[MACE-MPA-0 (machine-learned potential)] BaSr2Zn (110) surface [No. 123], 8.4 Å slab: surface energy = 0.34 J/m²
[GGA-PBEsol] SrCa2Ga (110) surface [No. 123], 10.6 Å slab: density of states within about 0.2 eV of the Fermi level = 0.950 states/eV per atom